DFT results

B2 Si1 Ta1 in R-3m / GGA-PBE (remark: doubtful: it includes the strain energy of another functional's geometry) / E_f: 0.33 eV/atom
powellite (CaMoO4) / GGA-PBEsol / E_f: -2.63 eV/atom [measured: formation enthalpy = -1544.6 kJ/mol (298 K)]
Ge1 Si1 Ta1 in P4/nmm / GGA-PBEsol / E_f: -0.38 eV/atom
As1 Si1 W1 in P4/nmm / r²SCAN / E_f: -0.05 eV/atom